Relaxed structures from a DFT study of interstitial In near the interface of amorphous HfO2 on amorphous InGaZn4O7

They can include metastable forms and reference structures, such as a clean host or a free molecule. Learned potentials proposed many of the starting structures, and made any amorphous part.

A periodic cell (Ga11Hf40In12O157Zn44, charge +2, net moment 1 μB), relaxed in r2SCAN:
264
Lattice="11 0 0 0 11 0 0 0 26.5684" pbc="T T T"
O 4.408 8.557 0.132
O 10.967 7.08 0.529
O 3.001 6.406 0.626
In 1.489 2.495 0.881
O 9.748 9.451 0.854
O 6.753 8.933 0.961
Zn 7.346 7.087 1.068
Zn 0.175 10.753 1.056
O 6.214 5.519 1.268
O 1.909 9.914 1.33
Zn 5.916 1.77 1.473
O 1.317 4.457 1.486
Zn 2.901 8.3 1.466
O 5.199 10.957 1.508
In 8.01 10.456 1.573
O 10.871 1.525 2.001
Zn 4.455 5.911 1.957
Zn 3.34 0.013 2.1
O 7.802 1.399 2.236
Zn 10.194 7.87 2.171
O 2.64 1.789 2.475
O 5.358 3.258 2.522
O 8.901 4.064 2.607
Zn 5.53 9.116 2.574
Ga 9.298 2.302 2.738
Zn 6.924 4.322 2.674
O 8.442 7.181 2.724
O 4.267 7.714 2.85
Zn 1.495 5.12 3.248
O 3.476 5.332 3.575
O 0.116 6.459 3.606
O 7.093 9.922 3.596
Zn 0.973 1.755 3.714
In 3.751 3.142 3.76
O 10.24 9.11 3.921
O 4.05 10.471 3.928
In 9.077 5.617 4.063
Zn 8.188 8.534 4.322
Zn 5.82 0.161 4.436
O 1.716 3.434 4.43
O 9.907 1.781 4.472
O 2.205 8.298 4.49
O 7.12 4.795 4.599
Ga 3.631 6.961 4.571
Ga 0.424 7.892 4.739
Zn 10.068 10.857 4.744
O 1.28 0.219 5.044
O 5.084 1.968 4.986
Ga 2.764 9.973 5.08
Zn 6.431 3.267 5.474
O 8.311 7.113 5.589
O 5.054 7.32 5.701
O 10.05 4.851 5.815
Zn 1.024 4.565 5.895
Zn 6.527 6.074 6.033
Zn 9.515 2.963 6.06
O 2.37 6.001 6.086
O 9.023 10.423 6.324
O 6.027 10.802 6.45
Ga 1.21 1.23 6.614
O 0.193 7.826 6.556
Zn 4.72 1.33 6.774
O 7.765 2.347 6.797
O 5.278 4.318 6.783
Zn 5.331 8.905 6.83
O 3.301 9.468 6.801
O 0.368 2.811 6.891
Ga 7.685 0.459 6.999
In 9.44 6.459 7.243
Zn 3.689 5.204 7.283
O 2.893 1.134 7.356
Zn 2.145 7.622 7.359
Zn 10.332 9.4 7.384
O 0.445 10.991 7.782
O 7.483 5.514 7.896
O 6.514 8.385 8.296
Ga 2.715 10.472 8.395
In 6.412 3.675 8.466
O 5.163 1.968 8.576
O 3.608 6.762 8.551
Zn 0.461 3.709 8.657
O 10.455 5.328 8.696
O 9.605 8.122 8.734
O 2.402 4.063 8.762
O 7.691 0.266 8.906
O 1.904 8.861 8.936
Zn 3.253 2.345 9.178
In 6.46 6.553 9.409
Ga 0.277 0.724 9.494
In 8.03 9.221 9.505
Zn 5.794 0.429 9.565
O 4.216 10.227 9.563
O 10.439 2.338 9.725
O 2.073 0.743 9.842
Zn 4.125 8.283 9.757
Zn 8.494 1.745 9.947
O 5.16 4.893 9.967
In 3.025 5.488 10.203
Ga 9.955 5.941 10.309
O 10.24 10.459 10.314
In 0.564 8.881 10.444
O 7.174 3.134 10.455
O 8.158 6.222 10.842
O 5.855 7.917 10.854
O 0.196 7.027 11.086
O 3.71 2.372 11.152
O 3.401 7.2 11.352
In 3.598 0.133 11.533
O 5.829 0.29 11.516
Zn 5.201 3.616 11.478
Zn 8.118 4.39 11.637
O 8.199 9.159 11.576
Zn 10.405 2.692 11.744
O 10.106 4.586 11.675
O 8.888 1.417 11.874
O 2.009 4.801 11.98
O 1.717 9.954 11.976
Zn 2.227 2.862 12.238
Zn 9.427 10.566 12.152
Ga 5.073 7.226 12.388
Zn 6.403 9.586 12.449
Zn 8.293 7.42 12.474
Zn 0.419 5.9 12.69
Zn 2.59 8.384 12.655
In 7.032 1.477 12.793
O 4.97 5.388 12.941
O 4.44 9.116 12.934
O 0.644 2.032 13.032
O 5.394 2.613 13.397
O 7.726 3.629 13.404
O 6.575 7.627 13.544
O 3.356 0.607 13.617
Zn 3.084 5.212 13.579
O 9.81 6.955 13.619
Zn 1.26 0.039 13.706
O 1.623 7.208 13.803
O 10.336 10.176 13.812
O 7.489 10.689 13.834
O 2.613 3.262 14.236
Zn 0.113 8.445 14.19
Zn 6.075 4.499 14.315
Zn 3.94 9.983 14.714
Hf 4.151 2.092 14.812
Ga 8.788 3.328 14.835
O 10.286 4.468 14.936
Hf 0.729 2.773 15.045
O 1.917 9.531 15.127
Hf 8.873 10.277 15.313
O 2.962 5.714 15.399
O 9.78 1.902 15.472
O 7.425 5.784 15.523
Hf 9.463 6.255 15.516
O 1.33 0.998 15.563
Hf 6.431 7.678 15.599
O 4.326 8.221 15.632
O 8.428 8.296 15.618
O 4.901 3.818 15.893
Hf 2.327 7.569 15.871
O 4.804 0.603 16.041
O 0.234 7.322 16.062
O 7.705 3.382 16.307
O 7.765 0.491 16.46
O 10.441 9.768 16.545
O 1.648 3.49 16.727
O 6.212 9.165 17.03
Hf 3.304 4.69 17.081
O 5.571 6.541 17.062
Hf 1.311 10.578 17.062
Hf 8.782 2.046 17.535
Hf 6.58 4.78 17.466
O 2.538 8.977 17.536
Hf 6.026 0.141 17.571
O 9.545 6.182 17.575
O 3.001 6.55 17.796
Hf 10.398 8.035 17.86
Hf 4.496 8.153 17.971
O 2.176 1.026 18.123
O 10.461 0.985 18.137
O 10.149 3.513 18.245
O 4.869 4.293 18.41
Hf 0.962 2.503 18.545
O 8.736 8.787 18.745
O 7.627 3.351 18.752
O 4.736 10.061 18.754
O 7.757 0.685 18.874
O 7.408 5.954 18.945
O 0.273 9.668 18.866
O 2.35 4.063 19.104
O 5.273 1.615 19.163
O 0.585 7.187 19.335
Hf 9.107 4.915 19.403
O 5.529 7.666 19.718
Hf 9.524 10.671 19.655
Hf 4.231 3.304 20.07
Hf 7.635 7.795 20.176
Hf 1.736 5.727 20.264
Hf 4.421 0.069 20.429
O 0.839 2.118 20.517
Hf 1.22 8.904 20.497
O 2.481 10.455 20.526
Hf 7.274 2.087 20.55
O 10.915 4.771 20.62
O 2.776 7.561 20.731
O 9.193 1.372 20.762
O 9.004 6.554 20.872
O 8.567 3.83 21.039
O 5.877 3.528 21.109
O 8.568 9.545 21.123
O 3.469 1.74 21.179
O 3.532 4.987 21.193
O 10.991 10.48 21.197
O 6.27 0.431 21.28
Hf 10.3 2.88 21.634
Hf 4.713 7.46 21.617
O 4.65 9.538 21.839
Hf 1.693 0.799 21.907
O 0.056 8.023 22.056
O 6.741 8.142 22.084
O 1.371 5.893 22.332
O 5.824 5.96 22.516
Hf 10.082 6.07 22.6
O 7.484 2.304 22.742
Hf 9.871 9.794 22.828
Hf 6.41 10.133 22.812
O 10.909 1.301 22.925
O 1.724 3.205 22.912
Hf 6.583 4.116 23.003
O 1.799 9.699 23.003
Hf 2.96 4.643 23.146
O 10.331 4.075 23.261
O 3.633 7.245 23.345
O 8.238 5.481 23.458
Hf 1.622 7.689 23.463
O 8.25 10.772 23.541
O 8.982 8.044 23.602
O 4.647 3.519 23.661
O 2.399 0.992 23.838
Hf 7.091 7.116 24.01
O 5.683 0.527 24.205
O 0.011 6.705 24.49
O 6.003 8.844 24.503
Hf 0.577 2.446 24.553
Hf 7.757 1.464 24.668
O 10.8 9.646 24.692
O 2.471 5.662 24.83
Hf 4.089 1.898 24.891
O 9.568 2.037 25.045
O 7.282 3.569 24.99
Zn 9.191 4.096 24.964
Hf 1.895 10.391 25.049
O 5.646 6.042 25.154
O 2.186 8.366 25.287
Hf 3.966 7.105 25.462
O 2.447 2.929 25.615
Hf 9.898 8.073 25.645
O 3.688 0.032 25.803
O 0.008 4.057 25.793
O 8.166 7.117 25.842
O 0.844 0.87 26.042
Hf 5.553 10.136 26.127
O 7.319 0.27 26.26
O 5.239 2.54 26.345
Zn 5.989 4.37 26.261
Hf 1.14 5.614 26.42

A periodic cell (Ga11Hf40In12O157Zn44, net moment 1 μB), relaxed in r2SCAN:
264
Lattice="11 0 0 0 11 0 0 0 26.5684" pbc="T T T"
O 4.396 8.603 0.124
O 10.974 7.091 0.495
O 3.008 6.441 0.625
O 9.759 9.46 0.839
In 1.516 2.484 0.882
O 6.767 8.941 0.928
Zn 0.195 10.753 1.046
Zn 7.364 7.094 1.054
O 6.231 5.522 1.27
Zn 5.938 1.778 1.438
O 1.909 9.92 1.417
O 1.337 4.456 1.475
Zn 2.916 8.316 1.483
O 5.21 10.966 1.5
In 8.02 10.465 1.551
Zn 4.468 5.923 1.94
O 10.898 1.527 2.006
Zn 3.365 0.014 2.126
Zn 10.211 7.871 2.147
O 7.823 1.401 2.237
O 2.669 1.794 2.482
O 5.389 3.244 2.525
Zn 5.555 9.119 2.546
O 8.925 4.058 2.614
Ga 9.322 2.295 2.745
Zn 6.945 4.322 2.672
O 8.464 7.173 2.713
O 4.301 7.713 2.849
Zn 1.52 5.101 3.249
O 3.505 5.324 3.561
O 0.141 6.445 3.593
O 7.12 9.909 3.582
Zn 1.004 1.739 3.722
In 3.787 3.133 3.773
O 10.272 9.095 3.917
O 4.08 10.458 3.945
In 9.104 5.61 4.068
Zn 8.215 8.52 4.315
Zn 5.853 0.14 4.447
O 1.741 3.426 4.431
O 9.934 1.765 4.476
O 2.245 8.276 4.5
O 7.14 4.787 4.603
Ga 3.671 6.941 4.574
Ga 0.458 7.874 4.728
Zn 10.1 10.839 4.751
O 5.115 1.946 5
O 1.319 0.206 5.052
Ga 2.799 9.951 5.101
Zn 6.464 3.25 5.475
O 8.358 7.097 5.585
O 5.096 7.311 5.696
O 10.077 4.826 5.824
Zn 1.053 4.537 5.914
Zn 9.551 2.934 6.074
O 2.416 5.957 6.086
Zn 6.561 6.062 6.051
O 9.053 10.401 6.33
O 0.245 7.79 6.544
O 6.058 10.773 6.456
Ga 1.251 1.208 6.633
Zn 4.769 1.315 6.802
O 7.796 2.324 6.806
O 5.3 4.27 6.792
O 3.329 9.438 6.826
O 0.402 2.789 6.909
Zn 5.364 8.877 6.862
Ga 7.712 0.432 7.016
Zn 3.693 5.119 7.316
In 9.474 6.419 7.26
O 2.937 1.107 7.372
Zn 2.188 7.569 7.36
Zn 10.377 9.36 7.37
O 0.488 10.942 7.768
O 7.5 5.499 7.888
O 6.56 8.332 8.304
Ga 2.742 10.444 8.428
In 6.464 3.648 8.463
O 5.219 1.931 8.614
O 3.643 6.69 8.553
Zn 0.475 3.659 8.711
O 10.535 5.33 8.733
O 9.646 8.071 8.692
O 2.435 3.998 8.778
O 7.709 0.224 8.913
O 1.94 8.807 8.953
Zn 3.274 2.274 9.209
In 6.463 6.509 9.441
Ga 0.284 0.638 9.498
In 8.094 9.177 9.477
O 4.244 10.206 9.604
Zn 5.828 0.404 9.652
O 10.454 2.252 9.72
O 2.075 0.676 9.844
Zn 4.06 8.249 9.751
Zn 8.483 1.703 9.984
O 5.18 4.814 9.991
In 3.071 5.412 10.246
O 10.283 10.314 10.268
O 7.266 3.169 10.437
Ga 9.958 5.875 10.356
In 0.63 8.748 10.491
O 8.146 6.172 10.827
O 5.765 7.862 10.85
O 3.748 2.244 11.162
O 0.002 7.032 11.312
O 3.229 7.224 11.288
Zn 5.331 3.421 11.401
O 8.176 9.08 11.542
In 3.633 0.046 11.63
O 5.904 0.248 11.601
O 10.117 4.46 11.611
O 8.888 1.266 11.841
Zn 10.395 2.57 11.777
Zn 8.122 4.355 11.764
O 1.975 4.723 11.944
O 1.687 9.966 12.046
Zn 9.472 10.433 12.08
Zn 2.275 2.815 12.234
Ga 4.931 7.236 12.382
Zn 6.362 9.447 12.386
Zn 8.214 7.334 12.488
Zn 2.438 8.312 12.714
O 4.797 5.481 12.94
Zn 0.278 5.668 12.874
O 4.308 9.072 12.856
O 0.708 1.929 13.009
In 7.11 1.2 13.086
O 5.597 2.842 13.277
O 6.48 7.58 13.524
Zn 2.963 5.236 13.584
O 3.672 0.608 13.717
O 8.056 4.465 13.685
O 9.576 6.889 13.774
O 1.529 7.108 13.833
O 10.197 10.054 13.818
Zn 1.08 10.947 13.76
O 7.226 10.234 14.03
O 2.713 3.245 14.215
Zn 6.113 4.801 14.21
Zn 10.912 8.259 14.291
Ga 8.351 2.802 14.622
O 10.783 4.548 14.626
Hf 4.369 2.257 14.73
Zn 3.828 9.919 14.651
Hf 0.78 2.789 15.001
O 1.842 9.454 15.112
O 2.97 5.724 15.425
Hf 9.284 5.694 15.387
Hf 8.761 10.21 15.351
O 1.291 0.911 15.521
O 9.894 2.107 15.561
O 7.194 5.935 15.583
Hf 6.4 7.82 15.585
O 4.251 8.286 15.65
O 5.038 3.984 15.884
Hf 2.221 7.516 15.922
O 8.382 8.315 15.891
O 0.192 7.216 16.091
O 4.953 1.045 16.198
O 8.143 3.785 16.256
O 7.826 0.645 16.426
O 10.397 9.741 16.491
O 1.729 3.422 16.733
O 6.122 9.343 16.99
Hf 1.246 10.557 17.029
Hf 3.33 4.697 17.08
O 5.555 6.719 17.152
Hf 6.594 4.934 17.419
Hf 8.898 2.179 17.474
O 9.376 6.051 17.458
Hf 6.058 0.282 17.603
O 2.483 8.98 17.564
Hf 10.157 7.992 17.677
O 2.937 6.523 17.85
Hf 4.454 8.284 17.947
O 2.159 0.943 18.137
O 10.469 1 18.138
O 10.233 3.542 18.367
O 4.891 4.347 18.407
Hf 1.02 2.472 18.528
O 7.626 3.416 18.651
O 4.707 10.184 18.746
O 7.772 0.761 18.849
O 8.592 8.832 18.752
O 0.116 9.597 18.779
O 7.357 6.014 19.034
O 2.355 4.055 19.117
O 5.309 1.695 19.231
O 0.458 7.137 19.239
Hf 9.111 4.986 19.382
Hf 9.452 10.681 19.613
O 5.477 7.777 19.726
Hf 4.242 3.363 20.057
Hf 1.723 5.78 20.167
Hf 7.573 7.807 20.175
Hf 1.139 8.905 20.364
Hf 4.409 0.102 20.45
O 0.84 2.14 20.522
Hf 7.257 2.138 20.499
O 2.46 10.43 20.506
O 10.89 4.832 20.678
O 2.716 7.603 20.678
O 9.159 1.371 20.773
O 9.005 6.597 20.858
O 8.552 3.846 20.981
O 5.883 3.587 21.107
O 3.548 5.08 21.149
O 10.972 10.497 21.122
O 3.438 1.769 21.156
O 8.512 9.607 21.158
O 6.276 0.469 21.277
Hf 10.273 2.872 21.589
Hf 4.672 7.5 21.597
Hf 1.681 0.781 21.868
O 4.645 9.582 21.861
O 0.025 8.07 22.006
O 6.708 8.153 22.082
O 1.379 5.955 22.292
O 5.779 5.999 22.53
Hf 10.132 6.036 22.497
O 7.484 2.358 22.733
Hf 9.871 9.866 22.805
Hf 6.47 10.152 22.773
O 10.917 1.309 22.908
O 1.758 3.3 22.955
Hf 6.593 4.166 22.979
O 1.758 9.769 22.995
Hf 2.991 4.739 23.11
O 10.322 4.056 23.231
O 3.59 7.282 23.324
O 8.252 5.537 23.398
Hf 1.58 7.752 23.417
O 8.268 10.859 23.541
O 8.918 8.187 23.645
O 4.654 3.568 23.652
O 2.403 1.04 23.803
Hf 7.094 7.149 24.006
O 5.692 0.556 24.188
O 10.988 6.75 24.422
Hf 0.587 2.494 24.522
O 6.009 8.882 24.493
Hf 7.748 1.522 24.657
O 10.806 9.68 24.677
O 2.478 5.686 24.834
Hf 4.09 1.937 24.853
Zn 9.198 4.149 24.933
O 9.567 2.082 25.031
O 7.292 3.64 24.975
Hf 1.889 10.438 25.009
O 5.629 6.1 25.165
O 2.176 8.414 25.253
Hf 3.942 7.158 25.444
O 2.452 2.934 25.63
Hf 9.891 8.098 25.601
O 3.683 0.068 25.782
O 0.012 4.102 25.761
O 8.183 7.091 25.832
O 0.841 0.888 26.033
Hf 5.551 10.175 26.093
Zn 5.984 4.409 26.239
O 7.311 0.316 26.259
O 5.256 2.565 26.315
Hf 1.154 5.623 26.419

A periodic cell (Ga11Hf40In12O157Zn44, charge +3), relaxed in r2SCAN:
264
Lattice="11 0 0 0 11 0 0 0 26.5684" pbc="T T T"
O 4.403 8.559 0.157
O 10.973 7.083 0.533
O 2.999 6.413 0.635
In 1.49 2.489 0.879
O 9.753 9.453 0.858
O 6.755 8.933 0.966
Zn 7.346 7.087 1.064
Zn 0.191 10.744 1.053
O 6.215 5.517 1.277
O 1.891 9.899 1.447
Zn 5.921 1.77 1.469
O 1.321 4.45 1.491
Zn 2.89 8.295 1.474
O 5.197 10.958 1.522
In 8.013 10.46 1.562
O 10.877 1.521 2.008
Zn 4.455 5.918 1.955
Zn 3.343 0.011 2.119
O 7.807 1.394 2.244
Zn 10.202 7.876 2.168
O 2.644 1.793 2.48
O 5.38 3.247 2.55
O 8.909 4.059 2.618
Zn 5.533 9.118 2.567
Ga 9.305 2.296 2.737
Zn 6.935 4.325 2.675
O 8.452 7.175 2.724
O 4.278 7.714 2.866
Zn 1.505 5.116 3.249
O 3.482 5.332 3.586
O 0.126 6.453 3.62
O 7.1 9.922 3.601
Zn 0.982 1.75 3.714
In 3.755 3.139 3.755
O 10.24 9.105 3.939
O 4.057 10.474 3.951
In 9.089 5.613 4.062
Zn 8.189 8.52 4.302
Zn 5.829 0.161 4.433
O 1.726 3.426 4.445
O 9.907 1.775 4.477
O 2.212 8.29 4.522
O 7.132 4.792 4.612
Ga 3.645 6.967 4.566
Ga 0.429 7.888 4.748
Zn 10.067 10.853 4.742
O 5.088 1.964 4.994
O 1.284 0.218 5.056
Ga 2.766 9.973 5.088
Zn 6.426 3.268 5.467
O 8.318 7.112 5.588
O 5.049 7.31 5.726
O 10.05 4.844 5.821
Zn 1.022 4.558 5.898
Zn 6.537 6.077 6.029
Zn 9.513 2.957 6.057
O 2.36 5.991 6.108
O 9.053 10.457 6.355
O 6.037 10.803 6.456
Ga 1.215 1.226 6.623
O 0.196 7.824 6.567
Zn 4.721 1.327 6.775
O 7.764 2.349 6.809
O 5.277 4.304 6.791
Zn 5.335 8.911 6.831
O 3.305 9.473 6.814
O 0.36 2.797 6.901
Ga 7.688 0.463 7.007
In 9.44 6.457 7.24
Zn 3.699 5.207 7.272
O 2.897 1.145 7.369
Zn 2.157 7.62 7.36
Zn 10.342 9.399 7.392
O 0.492 10.965 7.803
O 7.469 5.518 7.895
O 6.535 8.384 8.279
Ga 2.713 10.475 8.402
In 6.407 3.677 8.473
O 5.171 1.966 8.574
O 3.635 6.752 8.557
Zn 0.459 3.706 8.66
O 10.434 5.313 8.691
O 9.599 8.115 8.731
O 2.396 4.059 8.774
O 7.695 0.256 8.912
O 1.937 8.842 8.961
Zn 3.263 2.346 9.184
In 6.44 6.556 9.396
Ga 0.292 0.713 9.509
In 8.027 9.211 9.503
Zn 5.798 0.439 9.572
O 4.224 10.235 9.564
O 10.452 2.323 9.724
Zn 4.092 8.293 9.767
O 2.084 0.741 9.858
Zn 8.513 1.728 9.94
O 5.164 4.883 9.984
In 3.022 5.49 10.201
Ga 9.947 5.944 10.301
O 10.248 10.445 10.315
O 7.232 3.142 10.395
In 0.582 8.878 10.46
O 8.15 6.224 10.834
O 5.843 7.917 10.831
O 0.206 7.016 11.063
O 3.714 2.377 11.151
O 3.395 7.198 11.361
In 3.611 0.124 11.542
O 5.84 0.301 11.515
Zn 5.148 3.665 11.537
Zn 8.12 4.386 11.618
O 8.19 9.16 11.565
Zn 10.399 2.694 11.747
O 10.108 4.585 11.66
O 8.886 1.414 11.866
O 2.013 4.793 11.967
O 1.723 9.945 11.975
Zn 2.224 2.851 12.236
Zn 9.418 10.563 12.154
Ga 5.073 7.229 12.373
Zn 8.29 7.421 12.471
Zn 6.405 9.597 12.46
Zn 0.414 5.901 12.682
Zn 2.595 8.386 12.682
In 7.035 1.488 12.797
O 4.97 5.381 12.931
O 4.438 9.14 12.907
O 0.641 2.027 13.022
O 5.393 2.623 13.388
O 7.728 3.625 13.383
O 6.565 7.634 13.524
O 3.353 0.616 13.607
Zn 3.068 5.219 13.577
O 9.81 6.96 13.601
Zn 1.255 0.038 13.706
O 1.62 7.191 13.793
O 10.336 10.173 13.803
O 7.497 10.699 13.821
O 2.606 3.266 14.224
Zn 0.116 8.446 14.203
Zn 6.082 4.512 14.33
Zn 3.94 9.995 14.716
Hf 4.147 2.102 14.81
Ga 8.787 3.337 14.826
O 10.284 4.475 14.914
Hf 0.727 2.774 15.044
O 1.915 9.524 15.106
Hf 8.877 10.28 15.313
O 2.968 5.714 15.395
O 9.777 1.907 15.457
O 7.415 5.784 15.493
Hf 9.457 6.26 15.506
O 1.332 0.998 15.555
Hf 6.423 7.684 15.589
O 4.328 8.219 15.596
O 8.421 8.299 15.596
O 4.894 3.816 15.885
Hf 2.333 7.569 15.869
O 4.799 0.602 16.026
O 0.233 7.323 16.051
O 7.701 3.388 16.295
O 7.761 0.496 16.45
O 10.441 9.767 16.536
O 1.646 3.492 16.719
O 6.204 9.17 17.015
Hf 3.301 4.694 17.082
O 5.579 6.549 17.055
Hf 1.311 10.582 17.064
Hf 8.78 2.05 17.529
Hf 6.583 4.785 17.47
O 2.551 8.989 17.517
Hf 6.023 0.148 17.566
O 9.534 6.182 17.557
O 3.006 6.562 17.78
Hf 10.398 8.03 17.857
Hf 4.504 8.156 17.972
O 2.173 1.033 18.116
O 10.461 0.987 18.125
O 10.147 3.517 18.238
O 4.869 4.297 18.404
Hf 0.958 2.509 18.543
O 7.624 3.351 18.745
O 8.735 8.781 18.734
O 4.742 10.064 18.75
O 7.755 0.684 18.865
O 7.408 5.955 18.944
O 0.276 9.666 18.859
O 2.348 4.072 19.098
O 5.275 1.617 19.157
O 0.581 7.184 19.331
Hf 9.104 4.915 19.406
Hf 9.525 10.671 19.647
O 5.527 7.668 19.717
Hf 4.229 3.31 20.07
Hf 7.636 7.799 20.179
Hf 1.728 5.725 20.273
Hf 4.417 0.071 20.423
O 0.833 2.123 20.513
Hf 7.27 2.082 20.547
Hf 1.219 8.905 20.498
O 2.477 10.459 20.513
O 10.909 4.768 20.622
O 2.771 7.559 20.73
O 9.189 1.368 20.757
O 8.998 6.551 20.877
O 8.561 3.826 21.034
O 5.875 3.525 21.11
O 8.578 9.534 21.108
O 3.464 1.744 21.167
O 3.529 4.987 21.195
O 10.987 10.481 21.193
O 6.264 0.428 21.282
Hf 10.292 2.878 21.635
Hf 4.709 7.458 21.617
O 4.636 9.537 21.837
Hf 1.689 0.803 21.895
O 0.053 8.02 22.055
O 6.735 8.152 22.09
O 1.366 5.892 22.338
O 5.825 5.96 22.519
Hf 10.074 6.071 22.607
O 7.486 2.3 22.741
Hf 9.859 9.787 22.817
Hf 6.377 10.136 22.825
O 10.91 1.303 22.924
O 1.722 3.215 22.916
Hf 6.58 4.111 23.005
O 1.797 9.698 22.984
Hf 2.962 4.649 23.152
O 10.325 4.072 23.265
O 3.628 7.238 23.343
O 8.231 5.475 23.47
Hf 1.619 7.688 23.463
O 8.233 10.755 23.537
O 8.983 8.03 23.597
O 4.644 3.519 23.668
O 2.412 0.997 23.82
Hf 7.085 7.116 24.009
O 5.669 0.529 24.218
Hf 0.571 2.457 24.549
O 0.014 6.705 24.498
O 5.972 8.836 24.513
Hf 7.761 1.458 24.662
O 10.799 9.642 24.68
O 2.474 5.67 24.84
Hf 4.082 1.902 24.9
O 9.567 2.033 25.047
O 7.271 3.556 24.993
Zn 9.18 4.095 24.967
Hf 1.889 10.4 25.011
O 5.643 6.046 25.162
O 2.196 8.385 25.281
Hf 3.967 7.118 25.464
O 2.435 2.932 25.613
Hf 9.9 8.072 25.643
O 3.669 0.032 25.816
O 10.998 4.059 25.8
O 8.165 7.125 25.843
O 0.848 0.862 26.042
Hf 5.538 10.139 26.134
O 7.304 0.278 26.264
Zn 5.981 4.372 26.259
O 5.216 2.552 26.365
Hf 1.139 5.61 26.423
